Task: estimate the r2SCAN result for the a-SiO2/a-HfO2 interface with Mo–Ra oxide interlayer (cation ratio 75:25) (remark: a learned potential made the glass).
Answer: added thickness 4.34 Å and energy per cation from its crystalline oxide -0.715 eV

Task: estimate the r2SCAN result for SiO2/HfO2 (amorphous, dipole layer: Cs oxide) (remark: a learned potential made the glass).
Answer: added thickness 3.97 Å and energy per cation from its crystalline oxide -1.59 eV